Simulation summary

crystal, space group, method, result
orthorhombic AgNbSiS₄, Pnma, r2SCAN+rVV10, enthalpy of formation -0.75 eV atom⁻¹
triclinic Ni₆CoMn₈O₂₃F, P1, DFT-r2SCAN, magnetic moment 0.15 μB per atom